Simulation summary

According to HSE06 on r²SCAN geometries, an O atom (bonded to 2 Ga and 1 Zn; 2.88 Å from the defect) at an O vacancy holding one H (charge -1; as H on metal; the missing O was bonded to 1 Ga and 3 Zn; nearest metals Ga at 1.6 Å, Zn at 1.8 Å, Zn at 2.1 Å, Zn at 2.7 Å and Ga at 3.2 Å) in amorphous gallium-zinc oxide (1:5 Ga:Zn) (remark: such values missed their lab check; a learned potential made the glass; metals trap two of the electrons, and in HSE06 such forms are almost never as stable as charge +1) has a quadrupole coupling C_Q of ¹⁷O of 6.14 MHz.
At the r²SCAN+rVV10 level, the reaction B-O + HBr → B-Br + H-O of one molecule with one B-O bond in borophosphosilicate glass (Si28B6P4O75, B:P:Si = 3:2:14) (in the product state for a representative 1.38 Å B–O bond, attacked B coordinated by 3 O, leaving O by 1 B and 1 P at 142° to the bond) (remark: the glass is a bond-switching model) shows a distance from the attacked B to the leaving O of 2.47 Å, a distance from the attacked B to the molecule's Br of 1.95 Å, a distance from the molecule's Br to the transferred H of 3.56 Å and a distance from the leaving O to the transferred H of 0.99 Å.
According to DFT (LDA), MgO in the rock-salt structure with Zn occupying 8 of the 16 Mg sites in the cell (single SQS, zero stress, space group P1, pseudocubic axes with a ≤ b ≤ c) (remark: not checked against measurements) has a lattice constant a of 4.189 Å, a lattice constant b of 4.191 Å, a lattice constant c of 4.191 Å, a volume per formula unit of 18.39 Å³ and a largest deviation of a cell angle from 90° of 0.1 degrees.
At the collision-limit rate theory on PW6B95-D3(BJ)//ωB97X-D3(BJ) level, the gas-phase ligand exchange MnCp2 + AlH3 → MnHCp + AlH2Cp (remark: not checked against measurements; no saddle was found, and the real rate may be far lower; a ground state's spin is unsure) shows a log10 of an upper bound on the rate constant in cm³ molecule⁻¹ s⁻¹ (100 °C, high-pressure limit) of -11.9, a log10 of an upper bound on the rate constant in cm³ molecule⁻¹ s⁻¹ (200 °C, high-pressure limit) of -11.0, a log10 of an upper bound on the rate constant in cm³ molecule⁻¹ s⁻¹ (300 °C, high-pressure limit) of -10.4 and a log10 of an upper bound on the rate constant in cm³ molecule⁻¹ s⁻¹ (400 °C, high-pressure limit) of -10.0.